Calculated properties

- Ca3Ag2AuPSb2 (Pm): r²SCAN mixing enthalpy with respect to P-6 Ca3Ag3PSb2 and P-6 Ca3Au3PSb2 0.645 meV/atom